Simulation summary

| Formula | Symmetry | Case | Theory | Result | observed |
|---|---|---|---|---|---|
| Al2O3 | R-3 | neutral O vacancy, 40-atom cell | HSE06@PBE | calculated maximum bandgap in the neighbourhood of the Fermi energy 5.029 eV; calculated gap between the highest occupied and lowest unoccupied levels 5.029 eV | undoped Al2O3 (sapphire, R-3c): band gap 9.0 eV |
| B2NP | P3m1 | (11-20) surface, 8.6 Å film | PBE | calculated minimum direct energy gap 0.924 eV | - |